First-principles data

HISS run on As2NbSi2Ti (space group P4mm), neutral As vacancy defect (next to 4 As, 4 Nb and 1 Ti), 24-atom cell finished: density of states within about 0.4 eV of the Fermi level = 0.293 states/eV per atom
PET-OMat-S (machine-learned potential) run on AlNi3 (space group Pmmn), (100) face, 4.0 Å film finished: surface energy = 1.83 J/m²